Computed values

According to HSE06, Cs2RbPF6 (Fm-3m) has a softest optical mode frequency at q = 0 (negative if unstable) of -233.0 1/cm.